non-crystalline SnO2-In2O3-ZnO-SiO2 (18.3 mol% In2O3, 17.8 mol% ZnO and 13 mol% SiO2, balance SnO2) was studied in r2SCAN with HSE06's shift (remark: a learned potential made the glass), where its RI at 633 nm equals 2.011. non-crystalline La2O3-SiO2-HfO2 (37.9 mol% La2O3 and 22.1 mol% HfO2, balance SiO2) was studied in r2SCAN with HSE06's shift (remark: a learned potential made the glass), where its computed Tauc gap equals 5.72 eV and its RI at 633 nm equals 1.917. non-crystalline Al0.79La0.21O1.09N0.27 was studied in r2SCAN+rVV10 (remark: a learned potential made the glass), where its density (d) equals 4.083 g/cm3, its elastic modulus (E) equals 136 GPa, its average coordination number of the cations equals 4.86, its mean bond length ⟨d⟩ equals 2.039 Å and its formation energy per atom (E_form) equals -2.92 eV atom⁻¹. Within r2SCAN+rVV10, non-crystalline Si0.41B0.24Al0.18La0.17O1.28N0.28 (remark: a learned potential made the glass) is found to have a density (d) of 3.336 g/cm3, an elastic modulus (E) of 83.4 GPa, an average coordination number of the cations of 4.39, a mean bond length ⟨d⟩ of 1.902 Å and a formation energy per atom (E_form) of -2.69 eV atom⁻¹. Within DFT-r2SCAN, non-crystalline SiO2-B2O3-Al2O3 (15.1 mol% B2O3 and 10.7 mol% Al2O3, balance SiO2) (remark: a learned potential made the glass) is found to have a zero-frequency dielectric constant of 4.06. Within DFT-r2SCAN, amorphous In54Sn46 oxide (remark: a learned potential made the glass) is found to have a zero-frequency dielectric constant of 16.4. Within r2SCAN with HSE06's shift, non-crystalline In2O3-MgO-Al2O3 (43.8 mol% In2O3 and 10 mol% Al2O3, balance MgO) (remark: a learned potential made the glass) is found to have a RI at 633 nm of 1.962. non-crystalline Ta2O5-TiO2-SiO2 (22.6 mol% TiO2 and 16.1 mol% SiO2, balance Ta2O5) was studied in r2SCAN+rVV10 (remark: a learned potential made the glass), where its density (d) equals 6.700 g/cm3, its elastic modulus (E) equals 87.8 GPa, its average coordination number of the cations equals 5.38, its mean bond length ⟨d⟩ equals 1.921 Å and its formation energy per atom (E_form) equals -3.04 eV atom⁻¹. Within r2SCAN+rVV10, non-crystalline HfO2-MgO-TiO2 (37 mol% MgO and 13 mol% TiO2, balance HfO2) (remark: a learned potential made the glass) is found to have a density (d) of 7.009 g/cm3, an elastic modulus (E) of 143 GPa, an average coordination number of the cations of 5.79, a mean bond length ⟨d⟩ of 2.059 Å and a formation energy per atom (E_form) of -3.45 eV atom⁻¹. Within r2SCAN with HSE06's shift, non-crystalline Te67Ge20Se13 (remark: a learned potential made the glass) is found to have a RI at 1550 nm of 4.190. non-crystalline B2O3-SiO2-CaO (33.6 mol% SiO2 and 26.6 mol% CaO, balance B2O3) was studied in DFT-r2SCAN (remark: a learned potential made the glass), where its zero-frequency dielectric constant equals 5.63. Within r2SCAN with HSE06's shift, amorphous As33Ga12Se31Te24 (remark: a learned potential made the glass; this method failed a lab check: Tauc gap, between like materials) is found to have a computed Tauc gap of 0.868 eV.